First-principles data

Task: estimate the PET-MAD-S 1.6 (machine-learned potential) result for a neutral vanadium antisite on the titanium site in hexagonal Ti$_{2}$VC (space group No. 194) (supercell size: 32 atoms, reference: pure elements).
Answer: defect formation energy 0.19 eV

Task: estimate the LDA result for the neutral cadmium self-interstitial (Cd$_{\mathrm{i}}$) in monoclinic Cs$_{2}$KCdF$_{6}$ (space group No. 12) (supercell size: 30 atoms, reference: pure elements) (remark: doubtful: it includes the strain energy of another functional's geometry).
Answer: defect formation energy -3.91 eV